Computed values

Crystal; Symmetry; Functional; Remark; Result
Pd₄Au₅Ga; C2/m, no. 12; r²SCAN; -; "unscreened Drude plasma frequency ħω_p 5.65 eV; smallest principal Drude plasma energy ħω_p 5.21 eV; quasi-static Q_LSPR (−ε_1/ε_2) at 633 nm 0.50; solar absorptance of an opaque sample 34 %; T_vis of a 10 nm film 29 %; width of the photon-energy range with hyperbolic dispersion 0.00 eV"
Cs₃Pr₂PmSe₆; C2/m, no. 12; r2SCAN+rVV10; 4f levels left out; calculated minimum vertical gap between the valence and conduction bands 2.42 eV
ScNb2Ga2; P4/mbm; r²SCAN; -; "on-site magnetic moment m_Sc 0.14 μB; on-site magnetic moment m_Nb 0.15 μB"
Sc2Hf; C2/m; r²SCAN; -; net magnetic moment μ 0.20 Bohr magnetons per atom
Mg₃NiAg₂In₃; P-62m, no. 189; r²SCAN; -; "number of electrons in occupied 3d states per Ni atom 9.0; centre of gravity of the occupied Ni 3d states with respect to the Fermi energy -1.65 eV; number of electrons in occupied 4d states per Ag atom 9.8; centre of gravity of the occupied Ag 4d states with respect to the Fermi energy -5.45 eV; number of electrons in occupied 5s states per In atom 1.4; centre of gravity of the occupied In 5s states with respect to the Fermi energy -5.73 eV"
C20H6F12O12S4; P-1; r2SCAN+rVV10; -; "E_above_hull 288 meV atom⁻¹; E_coh per atom 5.00 eV/atom; density 2.17 g/cm³"
HfZr₃Sn₂C₂; P3m1, no. 156; r²SCAN; -; "shortest Hf–C distance 2.28 Å; shortest Zr–C distance 2.31 Å; shortest Hf–Sn distance 3.07 Å; shortest Zr–Sn distance 3.10 Å"
Y₄RhAl₃; Pmm2, no. 25; r²SCAN; -; "stiffness matrix element C44 30.1 GPa; stiffness matrix element C55 24.7 GPa; stiffness matrix element C66 62.5 GPa"